compound, case, method, remark, result
amorphous InGaZnO4 cooled from the melt at 270 K/ps, "Ga atom (bonded to 4 O; 3.58 Å from the defect) at an O vacancy holding one H (charge +1; as H on metal; the missing O was bonded to 1 In, 1 Ga and 1 Zn; nearest metals Ga at 2.0 Å, In at 2.1 Å, Zn at 2.7 Å, In at 3.1 Å and Ga at 3.4 Å)", HSE06 on r2SCAN geometries, such values missed their lab check; a learned potential made the glass, C_Q(⁷¹Ga) 12.3 MHz
amorphous sp²-bonded BN, "reaction B-N + H2 → B-H + H-N of one molecule with one B-N bond, at one 1.44 Å bond picked as typical, with the attacked B bonded to 3 N, and the leaving N to 3 B at angles of 110° and 119° to the bond, at the transition state", r2SCAN+rVV10, the glass is a bond-switching model; other bonds change too, attacked-B Bader charge 2.21 e; QTAIM charge of the leaving N atom -2.08 e; partial charge (Bader) on the attacking H of the molecule -0.44 e; Bader charge on the transferred H atom 0.28 e
amorphous In-Ga-Zn oxide (In:Ga:Zn = 1:3:6), "O atom (bonded to 1 Ga and 3 Zn at 1.87 to 2.11 Å), defect-free, quenched sample 4", r2SCAN with semicore states, such values missed their lab check; a learned potential made the glass, NQCC C_Q for ¹⁷O -3.26 MHz
the aqueous cleavage of the Si-Si bond of Si(SiH3)2F-SiH3 (a cluster model of silicon) by HF, "3 further explicit waters, etchant at 1 mol/L, associative path", DLPNO-CCSD(T)/CBS//B3LYP-D4 plus ωB97M-V/SMD solvation, this method missed its lab check; the vibrations don't confirm a saddle, "G_rel(TS2) for Si-Si scission and H transfer (T = 25 °C, isolated reactants = 0) 105.0 kJ mol⁻¹"
amorphous In-Ga-Zn oxide (In:Ga:Zn = 4:2:3), "In atom (bonded to 5 O; to 6 O without the defect; 2.18 Å from the defect) at an O vacancy holding one H (charge -1; as H on metal; the missing O was bonded to 3 In and 1 Zn; nearest metals In at 1.9 Å, In at 2.2 Å, In at 2.2 Å, In at 2.4 Å and Zn at 2.9 Å)", r²SCAN, "such values missed their lab check, which had only other elements; a learned potential made the glass; it may ionize in a larger cell; metals trap two of the electrons, and in HSE06 such forms are almost never as stable as charge +1", ¹¹⁵In nuclear quadrupole coupling constant (C_Q) 193 MHz; EFG asymmetry parameter η 0.60
clean Ru(0001) surface, "C atom (bonded to 2 O and C) of intact adsorbed tBuCOOH, at a coverage of 0.99/nm²", r2SCAN ΔSCF on r2SCAN+rVV10 geometries, not checked against measurements, "core-level C 1s binding-energy shift (relative to C bonded to 2 O and C in gaseous tBuCOOH, after adding the adsorbate-free surface's work function) -2.14 eV; initial-state part of the C 1s shift (relative to C bonded to 2 O and C in gaseous tBuCOOH, after adding the adsorbate-free surface's work function) 1.64 eV; final-state (screening) part of the C 1s shift (relative to C bonded to 2 O and C in gaseous tBuCOOH, after adding the adsorbate-free surface's work function) -3.78 eV"
amorphous Si3N4 with surface densities of 4.3 NH2 and 4.3 NH per nm², "reaction W(CO)6 → WC6O6* (in which the surface's Si-N bond parts), surface cell area 1.16 nm², p = 10 Pa", transition-state theory on optB88-vdW//r2SCAN+rVV10, r2SCAN+rVV10 missed its lab check on sticking probabilities; its edge-sharing tetrahedra may be unusually reactive; one patch of a glass that a learned potential made; the slab has a lower form, log10(k/s⁻¹) from the adsorbed state at 250 °C 0.2
gas-phase reaction SI2 → SI + I, -, ωB97M(2)//PBE0-D3(BJ), not checked against measurements; spin-orbit coupling is treated only roughly, bond dissociation enthalpy at 298 K 152.3 kJ mol⁻¹
gas-phase DI process e⁻ + W(CF3)F5 → 2e⁻ + WF5⁺ + CF3, -, ωB97M-V//ωB97X-D3(BJ), not checked against measurements, thermochemical threshold at 0 K 10.88 eV
CH3CN(ads) → CH2CN(ads) + H(ads) on the Ni(111) surface, -, harmonic transition-state theory on rev-vdW-DF2, this method missed its lab check on barriers, log10(k_f/s⁻¹) at 200 °C 4.5; log10(k_f/s⁻¹) at 300 °C 6.0; log10(k_f/s⁻¹) at 400 °C 7.0; base-10 logarithm of the per-site reverse rate constant in s⁻¹ at 300 °C and unit coverages 7.9; log10 of the reactive sticking probability at 300 °C 0.0
pseudomorphic In0.5Ga0.5As/InP(001), model's 40 As atoms bonded to two Ga and two In in the In0.5Ga0.5As in a stack, PBEsol on HSE06 geometries, atoms' shifts narrowly missed their lab check; one small model of the interface; the alloy is an ordered stand-in, "average initial-state As 3d core-level shift relative to the mean binding energy inside the In0.5Ga0.5As 0.00 eV; minimum initial-state As 3d core-level shift relative to the mean line inside the In0.5Ga0.5As 0.00 eV; maximum As 3d BE shift in the initial-state approximation, referenced to the mean BE inside the In0.5Ga0.5As 0.00 eV"
atomic O adsorbate/NiAl(110) (mixed Al/Ni termination), -, rev-vdW-DF2, -, minimum bond length from adsorbed-species oxygen to surface aluminum 1.81 Å; minimum bond length from adsorbed-species oxygen to surface nickel 1.99 Å
amorphous 5:1:6 indium-gallium-zinc oxide, "Zn atom (bonded to 4 O at 1.93 to 2.09 Å), quenched, defect-free, sample ID 1", r2SCAN with semicore states, such values missed their lab check; a learned potential made the glass, ⁶⁷Zn C_Q 10.2 MHz
clean TiSi2(001) with the C54 structure, "reaction Mo(NtBu)2(NMe2)2 → Mo(NtBu)(NMe2)2* + NtBu* (Mo(NtBu)2(NMe2)2 = bis(tert-butylimido)bis(dimethylamido)molybdenum), surface cell area 1.57 nm², p = 10 Pa", transition-state theory on r2SCAN+rVV10, this method missed its lab check on sticking probabilities; a lower path may exist; includes a rearrangement of the surface; other bonds change too; the adsorbed molecule has a nearly broken bond; the slab has a lower form; with estimated vibrations, log10 of the frequency factor for reaction of the adsorbed molecule in s⁻¹ at 250 °C 14.8; log10(k/s⁻¹) from the adsorbed state at 250 °C 11.5
gaseous GeMeBr3⁻, "doublet, anion of: tribromo(methyl)germane", ωB97X-D3(BJ), -, lowest Hirshfeld atomic spin density among the Br atoms 0.11; max. Hirshfeld spin on any one Br atom 0.22
cubic yttrium oxide, "Y-site Ga, Wyckoff 8a site, 6-fold coordinated by O, mean neighbour distance 2.28 Å", r2SCAN with HSE06 band edges, such peaks were too low in GaN, PL peak position for radiative hole capture by the -2 charge state 2.80 eV